[RPBE on r2SCAN geometries] ZrN (Fm-3m), Si on N's site, rich limits set by the pure elements or spontaneous vacancies, ignoring other compounds (remark: not checked against measurements): E_sol(Si), Zr-rich, μ_Si = E_bulk(Si) = 2.27 eV, E_sol(Si), N-rich, μ_Si = E_bulk(Si) = 4.24 eV